DFT results

Sc₂Se₂S (Immm, #71) (at T = 600 K) was studied in r²SCAN, where its lattice thermal conductivity (a) equals 5.6 W/(m K), its lattice thermal conductivity (b) equals 4.7 W/(m K) and its lattice thermal conductivity (c) equals 2.5 W/(m K).

VTaO₄ (P2/c, #13) (at T = 600 K) was studied in r2SCAN+U, where its lattice thermal conductivity within one 100 nm grain (a) equals 4.2 W/(m K), its lattice thermal conductivity within one 100 nm grain (b) equals 3.3 W/(m K) and its lattice thermal conductivity within one 100 nm grain (c) equals 5.2 W/(m K).

CuPt-ordered GaInAs₂ (R3m, #160) was studied in r2SCAN+SOC (remark: The undoped crystal's own electrons and holes change the coefficient by 10 μV/K or more up to 10¹⁸ per cm³ at 300 K, up to 10¹⁹ at 600 K and up to 10¹⁹ at 900 K, and the second set's often at heavier doping and lower temperature too. Those values, of which some even have their sign reversed, hang on the gap, and on giving electrons and holes the same relaxation time. r2SCAN usually makes a gap too narrow. HSE06 gives these bands a gap of 0.38 eV), where its undoped Seebeck coefficient with scattering by density of states (300 K) equals -152 μV/K, its undoped Seebeck coefficient with scattering by density of states (600 K) equals -81 μV/K and its undoped Seebeck coefficient with scattering by density of states (900 K) equals -61 μV/K.

Within r²SCAN, Cu2CdSiSe2S2 (C2) (remark: signs depend on the cell's orientation) is found to have a second-harmonic coefficient (d23) of -14.7 pm/V, a second-harmonic coefficient (d14) of -8.88 pm/V, a second-harmonic coefficient (d16) of 8.00 pm/V and a second-harmonic coefficient (d22) of -3.21 pm/V.

K₃CuC₄N₄ (R3c, #161) was studied in r²SCAN, where its mean phonon frequency (K) equals 108 cm-1, its mean phonon frequency (Cu) equals 166 cm-1, its mean phonon frequency (C) equals 637 cm-1 and its mean phonon frequency (N) equals 484 cm-1.

Within HSE06+SOC, electrons in WMo2Se2S4 (P3m1) is found to have a Seebeck coefficient at 300 K (doping 1e+18 per cm³) of -485 μV/K, a Seebeck coefficient at 300 K (doping 1e+19 per cm³) of -287 μV/K, a Seebeck coefficient at 300 K (doping 1e+20 per cm³) of -99 μV/K and a Seebeck coefficient at 300 K (doping 1e+21 per cm³) of -42 μV/K.

Within HSE06+SOC, holes in Ba5Sb3F (I4/mcm) is found to have a highest power factor over relaxation time (300 K) of 3.2 ×10¹⁰ W/(m K² s), a highest power factor over relaxation time (600 K) of 9.1 ×10¹⁰ W/(m K² s) and a highest power factor over relaxation time (900 K) of 14 ×10¹⁰ W/(m K² s).

Pt₂K₃O₄ (Cmcm, #63) was studied in r²SCAN, where its rms displacement at 298 K (K, a) equals 0.122 Å, its rms displacement at 298 K (K, b) equals 0.128 Å, its rms displacement at 298 K (K, c) equals 0.132 Å, its rms displacement at 298 K (Pt, a) equals 0.085 Å, its rms displacement at 298 K (Pt, b) equals 0.103 Å and its rms displacement at 298 K (Pt, c) equals 0.086 Å.

BaSrAuN (Cmcm) was studied in r2SCAN+rVV10, where its mean on site force constant (Ba) equals 75 N/m, its mean on site force constant (Sr) equals 103 N/m, its mean on site force constant (Au) equals 30 N/m and its mean on site force constant (N) equals 76 N/m.

Within r²SCAN, Ca3P4 (Fdd2) is found to have a mean longitudinal polar phonon of 33 meV.

NiUO4 (Imma) was studied in r2SCAN+U (remark: without LO-TO splitting), where its top optical phonon equals 735 cm⁻¹.

Within HSE06+SOC, CB electrons in BiRbSiS₄ (P2₁/c, #14) is found to have a Seebeck coefficient at 300 K (doping 1e+18 per cm³) of -545 μV/K, a Seebeck coefficient at 300 K (doping 1e+19 per cm³) of -348 μV/K, a Seebeck coefficient at 300 K (doping 1e+20 per cm³) of -160 μV/K and a Seebeck coefficient at 300 K (doping 1e+21 per cm³) of -25 μV/K.

Within r2SCAN+SOC, Mg₃Si₉B₃₆C (R3m, #160) (remark: The undoped crystal's own electrons and holes change the coefficient by 10 μV/K or more up to 10¹⁸ per cm³ at 900 K, and the second set's often at heavier doping and lower temperature too. Those values hang on the gap, and on giving electrons and holes the same relaxation time. r2SCAN usually makes a gap too narrow. HSE06 gives these bands a gap of 1.64 eV) is found to have a undoped conductivity over relaxation time (a, 600 K) of 7.5e-05 ×10¹⁸ per Ω m s, a undoped conductivity over relaxation time (a, 900 K) of 0.0063 ×10¹⁸ per Ω m s, a undoped conductivity over relaxation time (c, 600 K) of 0.00010 ×10¹⁸ per Ω m s and a undoped conductivity over relaxation time (c, 900 K) of 0.0089 ×10¹⁸ per Ω m s.

Ba2TiSi2O8 (P4bm) was studied in r²SCAN (remark: without LO-TO splitting), where its top optical phonon equals 1037 cm⁻¹.

Ca2BN2H (Pnma) (at 300 K) was studied in r²SCAN, where its median speed (heat carriers along the best direction) equals 2.6 km/s and its median lifetime (heat carriers along the best direction) equals 3.6 ps.

Ca₄EuO₁₀B₃ (Cm, #8) was studied in r²SCAN, where its net moment equals 0.3 μB per atom.